{"formula": "RhH(CO)4* → RhH(CO)3* + CO* on Rh(111) precovered with 9.9 H atoms/nm²", "case": "in-plane cell area 1.01 nm²", "xc": "rev-vdW-DF2", "rhodium-carbon distance in the activated complex (bond being broken) [Å]": 2.35, "magnitude of the imaginary vibrational wavenumber at the saddle point, slab kept rigid [cm⁻¹]": 54, "net atomic Bader charges summed over the adsorbate in the transition state [e]": -0.37, "ΔZPE‡ (forward) [eV]": 0.00}